When Pb5HgSe6 (lead mercury selenide) (C2/m) (biaxially strained by +0.75% in the (001) plane) is calculated with DFT-PBEsol, the volume is 27.7 Å³/atom.